First-principles data

Q: What does RPA@r2SCAN give for gold (R-3m, #166)?
A: The energy relative to the fcc structure is 14.78 meV/atom.